Computed values

We ran r2SCAN on YNiHf2N4 (Cmcm) and found that its electrons per atom (filled shells, N 2p) is 4.2 and its band centre from the Fermi level (filled shells, N 2p) is -3.98 eV.

We ran r²SCAN+rVV10 on Cs2RbAlAs2 (Ibam) and found that its electrons per atom (filled shells, Cs 5p) is 5.9, its band centre from the valence band top (filled shells, Cs 5p) is -9.81 eV, its electrons per atom (filled shells, Rb 4p) is 6.0, its band centre from the valence band top (filled shells, Rb 4p) is -12.44 eV, its electrons per atom (filled shells, Al 3p) is 1.9 and its electrons per atom (filled shells, As 4s) is 1.6.

When C2H5BrN6PbS (P21/c) is calculated with r²SCAN+rVV10, the electrons per atom (filled shells, N 2p) is 3.6, the band centre from the valence band top (filled shells, N 2p) is -5.82 eV, the electrons per atom (filled shells, H 1s) is 0.5, the band centre from the valence band top (filled shells, H 1s) is -7.88 eV, the electrons per atom (filled shells, S 3p) is 4.3 and the band centre from the valence band top (filled shells, S 3p) is -2.04 eV.

We ran r2SCAN on Zr2Cr4Ni3C3 (C2/c) and found that its electrons per atom (filled shells, C 2p) is 3.2 and its band centre from the Fermi level (filled shells, C 2p) is -4.41 eV.

We ran r2SCAN on BaFe2P2 (I4/mmm) and found that its electrons per atom (filled shells, Ba 5p) is 6.0, its band centre from the Fermi level (filled shells, Ba 5p) is -13.93 eV, its electrons per atom (filled shells, Fe 3d) is 6.8, its band centre from the Fermi level (filled shells, Fe 3d) is -2.78 eV, its electrons per atom (filled shells, P 3p) is 4.3 and its band centre from the Fermi level (filled shells, P 3p) is -3.66 eV.

When GaRhF6 (R-3) is calculated with r2SCAN, the electrons per atom (filled shells, F 2p) is 5.5 and the band centre from the valence band top (filled shells, F 2p) is -4.28 eV.

When Mn2Pd3Pt (Cmmm) is calculated with r2SCAN, the electrons per atom (filled shells, Mn 3d) is 5.4, the band centre from the Fermi level (filled shells, Mn 3d) is -3.24 eV, the electrons per atom (filled shells, Pd 4d) is 9.4, the band centre from the Fermi level (filled shells, Pd 4d) is -2.98 eV, the electrons per atom (filled shells, Pt 5d) is 9.1 and the band centre from the Fermi level (filled shells, Pt 5d) is -3.07 eV.

We ran r²SCAN+rVV10 on Tl3PaPu3S8 (R-3m) and found that its electrons per atom (filled shells, Pu 6d) is 2.0, its electrons per atom (filled shells, Pu 5f) is 5.3, its band centre from the valence band top (filled shells, Pu 5f) is -1.14 eV, its electrons per atom (filled shells, S 3p) is 4.5 and its band centre from the valence band top (filled shells, S 3p) is -3.51 eV.